First-principles data

We ran r²SCAN on an As-vacancy defect close to the Al<sub>2</sub>O<sub>3</sub>-on-GaAs(001) interface (GaAs termination: Ga) (site 1.7 Å inside GaAs from interface 1, where the upper (001) face of GaAs, terminated by cations, meets Al<sub>2</sub>O<sub>3</sub>, with 4 Ga nearest neighbours) (remark: one site in one model; the defect moves or rebonds away from this site; includes a wider rearrangement of the stack; not converged with the cell's size; the same calculation in HSE06 missed its lab check) and found that its effective U for charge state -1 is 0.40 eV and its effective U for charge state -2 is -0.56 eV. When H_i in the interfacial region of SiO<sub>2</sub> on Si(001) (d = 0.5 Å into Si from interface 1, O-bonded (1) for q = +1, Si-bonded (1) for q = -1) is calculated with HISS (remark: one site in one model; its depth differs with its charge; the same calculation in HSE06 missed its lab check), the effective U for charge state 0 is 0.40 eV. When Si_i point defect near the SiO<sub>2</sub>-on-Si<sub>3</sub>N<sub>4</sub> interface (depth 2.3 Å in amorphous Si<sub>3</sub>N<sub>4</sub> measured from interface 1, bonds to 2 N in the +2 charge state and to 1 N and 3 Si in the -2 state) is calculated with TASK (remark: one site in one model; includes a wider rearrangement of the stack; its rebonding leaves an atom further out short of a bond; the same calculation in HSE06 missed its lab check), the effective U for charge state 0 is 0.15 eV. When arsenic on the gallium site near the interface of Al<sub>2</sub>O<sub>3</sub> on cation-terminated In<sub>0.5</sub>Ga<sub>0.5</sub>As(001) (9.3 Å into the In0.5Ga0.5As from interface 2, the lower cation-terminated (001) face of In0.5Ga0.5As against Al2O3, at a site bonded to 4 As) is calculated with TASK (remark: one site in one model; the same calculation in HSE06 missed its lab check), the effective U for charge state +1 is 0.36 eV. When substitutional N on the O site near the interface of Al<sub>2</sub>O<sub>3</sub> on Al<sub>0.25</sub>Ga<sub>0.75</sub>N(0001) (interface 2, Al<sub>0.25</sub>Ga<sub>0.75</sub>N (000-1) (N face)/amorphous Al<sub>2</sub>O<sub>3</sub>, d = 1.7 Å into the Al<sub>2</sub>O<sub>3</sub>, site bonded to 3 Al atoms) is calculated with TASK (remark: one site in one model; includes a wider rearrangement of the stack; not converged with the cell's size; the same calculation in HSE06 missed its lab check), the effective U for charge state +2 is 0.92 eV and the effective U for charge state +1 is -0.76 eV. We ran r²SCAN on Nb_Hf point defect close to the interface of amorphous HfO<sub>2</sub> on amorphous SiO<sub>2</sub> (site in the amorphous HfO<sub>2</sub> film, 0.2 Å off interface 2, CN = 7 (O)) (remark: one site in one model; includes a wider rearrangement of the stack; not converged with the cell's size; the same calculation in HSE06 missed its lab check) and found that its effective U for charge state -2 is -0.44 eV and its effective U for charge state -3 is 1.29 eV. When interstitial H in the near-interface region of the SiO<sub>2</sub>/GaN(1-100) system (within amorphous SiO<sub>2</sub>, 2.9 Å off interface 2, attached to 1 O in charge state q = +1, to 2 Ga in charge state q = -1) is calculated with HSE06 (remark: one site in one model; its depth differs with its charge; this method missed its lab check), the effective U for charge state 0 is -2.54 eV. When an Al vacancy near the interface of pseudomorphic Al0.5Ga0.5N on GaN(0001) (4.1 Å into the Al0.5Ga0.5N from interface 1, the Ga face, (0001), of GaN against Al0.5Ga0.5N, at a site bonded to 4 N) is calculated with HSE06 (remark: one site in one model; the defect moves or rebonds away from this site; a broken-symmetry spin state; this method missed its lab check), the effective U for charge state +1 is -0.08 eV. When a near-interface V_Si in the pseudomorphic Si/Si<sub>0.75</sub>Ge<sub>0.25</sub>(001) heterostructure (2.0 Å into the Si from interface 1, at a site bonded to 4 Si) is calculated with r²SCAN (remark: one site in one model; a nearby site is lower; a lower state of another sort isn't counted; the same calculation in HSE06 missed its lab check), the effective U for charge state +1 is 0.10 eV, the effective U for charge state 0 is 0.49 eV and the effective U for charge state -1 is 0.23 eV. We ran TASK on an O vacancy defect near the interface of an amorphous SiO<sub>2</sub> film with a β-Ga<sub>2</sub>O<sub>3</sub>(010) substrate (site 3.7 Å inside β-Ga<sub>2</sub>O<sub>3</sub>, measured from interface 1, coordinated by 3 Ga) (remark: one site in one model; the same calculation in HSE06 missed its lab check) and found that its effective U for charge state +1 is -0.37 eV. When self-trapped holes (a peroxide at charge +2) in amorphous In-Ga-Zn oxide (In:Ga:Zn = 2:3:1) (on atoms no more than a few Å from an O site at the VB top that originally had 1.86 Å Ga–O, 1.88 Å Zn–O and 2.06 Å In–O bonds) is calculated with HSE06 (relaxed in HSE06) (remark: a learned potential made the glass; not checked against measurements, and a related check on crystals missed; one site in one model; a lower form of another sort isn't counted), the effective correlation energy U is -0.82 eV. When C on Si's site near the interface of SiO2 on 4H-SiC(11-20) (0.6 Å into the amorphous SiO2 from interface 2, at a site bonded to 1 C + 3 O) is calculated with HISS (remark: one site in one model; the same calculation in HSE06 missed its lab check), the effective U for charge state +1 is -0.04 eV. When interstitial H near the interface of pseudomorphic Ge on Si(001) (6.8 Å into the Si from interface 1, bonded to 2 Si at charge +1, bonded to 1 Si at charge -1) is calculated with r²SCAN (remark: one site in one model; the same calculation in HSE06 missed its lab check), the effective U for charge state 0 is -0.15 eV. We ran HISS on H_i in the interfacial region of HfSiO<sub>4</sub> on Si(001) (0.2 Å into the amorphous HfSiO4 from interface 2, the lower (001) face of Si against HfSiO4, bonded to 2 Si at charge +1, bonded to 1 Si at charge -1) (remark: one site in one model; the same calculation in HSE06 missed its lab check) and found that its effective U for charge state 0 is 0.46 eV. When near-interfacial V_O in an amorphous ZrO<sub>2</sub>/SiO<sub>2</sub> bilayer, both layers amorphous (z = 1.4 Å into a-SiO<sub>2</sub> (z = 0 at interface 2), bonding neighbors: 2 Si, 1 Zr) is calculated with TASK (remark: one site in one model; not converged with the cell's size; the same calculation in HSE06 missed its lab check), the effective U for charge state 0 is 1.79 eV. We ran r²SCAN on an O vacancy near the interface of SiO2 on the polar faces of Al0.25Ga0.75N (1.0 Å into the amorphous SiO2 from interface 1, the metal face, (0001), of Al0.25Ga0.75N against SiO2, at a site bonded to 1 Al + 1 Si) (remark: one site in one model; includes a wider rearrangement of the stack; the same calculation in HSE06 missed its lab check) and found that its effective U for charge state +1 is -0.64 eV. We ran HSE06 on N on O's site near the interface of amorphous SiO2 on amorphous InGaZnO4 (0.3 Å into the amorphous SiO2 from interface 1, at a site bonded to 1 In + 1 Si + 1 Zn) (remark: one site in one model; a nearby site is lower; a lower state of another sort isn't counted; includes a wider rearrangement of the stack; not converged with the cell's size; an unsure charge correction; its depth differs with its charge; this method missed its lab check) and found that its effective U for charge state +4 is -0.69 eV and its effective U for charge state +3 is 0.42 eV. We ran TASK on interstitial H near the interface of pseudomorphic Al0.25Ga0.75As on GaAs(001) (5.7 Å into the GaAs from interface 1, bonded to 1 As + 1 Ga at charge +1, bonded to 1 Ga at charge -1) (remark: one site in one model; its depth differs with its charge; the same calculation in HSE06 missed its lab check) and found that its effective U for charge state 0 is -0.88 eV. When interstitial O near the interface of SiO2 on Si0.75Ge0.25(110) strained to Si (0.3 Å into the Si0.75Ge0.25 from interface 1, bonded to 2 Si at charge 0, bonded to 2 Si at charge -2) is calculated with HISS (remark: one site in one model; its rebonding leaves an atom further out short of a bond; the same calculation in HSE06 missed its lab check), the effective U for charge state -1 is -3.43 eV. We ran r²SCAN on an interface-adjacent O vacancy for o-HfO<sub>2</sub>(100) on a-Al<sub>2</sub>O<sub>3</sub> (site in the amorphous Al<sub>2</sub>O<sub>3</sub> film, 4.2 Å off interface 1, CN = 3 (Al)) (remark: one site in one model; not converged with the cell's size; a lower structure may be missing; the same calculation in HSE06 missed its lab check) and found that its effective U for charge state +1 is -0.25 eV. When Ga on Si's site near the interface of Si3N4 on the polar faces of Al0.25Ga0.75N (1.9 Å into the amorphous Si3N4 from interface 1, the metal face, (0001), of Al0.25Ga0.75N against Si3N4, at a site bonded to 4 N) is calculated with HISS (remark: one site in one model; includes a wider rearrangement of the stack; involves a charge at which the stack's own anions bond to each other; the defect moves or rebonds away from this site; the same calculation in HSE06 missed its lab check), the effective U for charge state 0 is -1.16 eV. We ran HSE06 (relaxed in HSE06) on interstitial oxygen in amorphous gallium zinc oxide (Ga:Zn = 1:5) (at a site where it rests at charge 0 as a peroxide ion, with O bonded to Ga at 1.93 Å, Zn at 2.03 Å, Zn at 2.18 Å, and O bonded to Zn at 2.07 Å, Ga at 2.25 Å) (remark: a learned potential made the glass; not checked against measurements, and a related check on crystals missed; one site in one model; includes a lasting rearrangement of the glass) and found that its effective correlation energy U is -0.19 eV. When an O vacancy defect near the interface of an amorphous Al<sub>2</sub>O<sub>3</sub> film with a β-Ga<sub>2</sub>O<sub>3</sub>(-201) substrate (site in the amorphous Al<sub>2</sub>O<sub>3</sub> film, 3.4 Å off interface 1, CN = 3 (Al)) is calculated with HISS (remark: one site in one model; a lower structure may be missing; the same calculation in HSE06 missed its lab check), the effective U for charge state +1 is -0.88 eV. When an N vacancy in the near-interface region of Si<sub>3</sub>N<sub>4</sub> on polar-face GaN (interface 2, GaN (000-1) (N face)/amorphous Si<sub>3</sub>N<sub>4</sub>, d = 2.2 Å into the Si<sub>3</sub>N<sub>4</sub>, site bonded to 3 Si atoms) is calculated with TASK (remark: one site in one model; a nearby site is lower; a lower state of another sort isn't counted; its rebonding leaves an atom further out short of a bond; not converged with the cell's size; the same calculation in HSE06 missed its lab check), the effective U for charge state +2 is -0.66 eV.